First-principles data

| Formula | Symmetry | Theory | Result |
|---|---|---|---|
| Y-Pd-Au compound YPd3Au2 | Cmmm, #65 | r2SCAN meta-GGA | real dielectric function ε1(633 nm) 2.9; imaginary part of the dielectric function at 633 nm 17 |
| Tl3CeBi2Se6 (thallium cerium bismuth selenide) | C2/m, #12 | r2SCAN+rVV10 shifted to the HSE06 gap | b-axis refractive index at 589 nm 3.44; refractive index nearly perpendicular to (100) at a wavelength of 589 nm 3.45; refractive index n for 589 nm light polarised at 4° to the c axis 3.50 |
| Sr-Sn compound SrSn3 | P4mm, #99 | r2SCAN meta-GGA | shortest Sn–Sn distance 3.10 Å; shortest Sr–Sn bond length 3.45 Å |
| PbAt2 | P63mc | r2SCAN+rVV10 | CBM effective mass 0.24 mₑ |
| TiMoGa6 | P4/mmm | r2SCAN meta-GGA | magnitude of e²qQ/h at the Mo site 5.71 MHz; highest-frequency Mo NQR line 1.71 MHz |
| KGe2VCl8 | P-1 | r2SCAN+U+rVV10 | μ_V 1.74 μ_B |
| C13H13NO5 | Pc | r2SCAN+rVV10 shifted to the HSE06 gap | optical absorption edge at 1 μm⁻¹ (direct transitions only) 3.69 eV; calculated offset of the absorption onset above the band gap 0.04 eV; optical absorption edge at 10 μm⁻¹ (direct transitions only) 3.72 eV; α_dir(589 nm) 0.00 per μm; theoretical maximum power conversion efficiency of a 0.5 μm thick solar cell from direct absorption 0.6 % |
| TlGdMnSe3 (thallium gadolinium manganese selenide) | Cmcm, #63 | HSE06 hybrid DFT | calculated direct band gap 2.56 eV; calculated electronic band gap Eg with SOC included 2.40 eV |
| Ca2Pd4InSb3 (calcium palladium indium antimonide) | P-4m2, #115 | r2SCAN meta-GGA | shear modulus 18.6 GPa; modulus of elasticity in tension 52.1 GPa; Poisson ratio 0.40; crystallographic density Dx 7.37 g/cm³; bulk modulus 82.7 GPa; universal elastic anisotropy (AU) 0.36 |
| LaPtGe (lanthanum platinum germanide) | I41md, #109 | r2SCAN meta-GGA | CIE L* 69; CIELAB a* 10; b* value 3; colour coordinate C* (CIELAB) 10 |
| Ta4Nb5Mo | P4/mmm | r2SCAN meta-GGA | mean Bader effective charge QB of Ta -0.09 e; mean Bader effective charge QB of Nb 0.19 e; mean Bader effective charge QB of Mo -0.60 e |
| Pd-Pt-Zn compound PdPt2Zn | P4/mmm, #123 | r2SCAN meta-GGA | DOS(EF) 0.97 per eV per atom |
| CrNiSi (chromium nickel silicide) | Pnma, #62 | r2SCAN meta-GGA | average Bader volume per Cr atom 10.8 Å3; average Bader volume per Ni atom 12.8 Å3; average Bader volume per Si atom 13.3 Å3 |
| V3Rh5Pd | P63/mcm | r2SCAN meta-GGA | mean Bader effective charge QB of V 1.26 e; mean Bader effective charge QB of Rh -0.65 e; mean Bader effective charge QB of Pd -0.51 e |
| AcFeN2 | P3121 | r2SCAN meta-GGA | mean Bader effective charge QB of Fe 1.26 e; mean Bader effective charge QB of Ac 2.02 e; mean Bader effective charge QB of N -1.64 e |
| La-Mg-Ga compound La2Mg12Ga7 | P-3, #147 | r2SCAN meta-GGA | La 5d electron count per atom (filled states) 2.3; occupied La 5d band centre relative to EF -1.95 eV; La 4f electron count per atom (filled states) 0.2; occupied La 4f band centre relative to EF -1.06 eV; Ga 4s electron count per atom (filled states) 1.6; occupied Ga 4s band centre relative to EF -6.30 eV |